DFT results

crystal & case & functional & remark & ⁷¹Ga C_Q [MHz] \\
\hline
InGaZnO4 in a low-density amorphous state at 4.75 g/cm³ & Ga atom (bonded to 4 O; 2.35 Å from the defect) at interstitial H (charge -1; as a hydroxyl; nearest metals Ga at 2.4 Å, Ga at 2.5 Å, Zn at 2.5 Å, Zn at 3.2 Å and In at 3.4 Å) & HSE06 on r2SCAN geometries & such values missed their lab check; a learned potential made the glass; metals trap two of the electrons, and in HSE06 such forms are almost never as stable as charge +1; includes a lasting rearrangement of the glass & 22.4 \\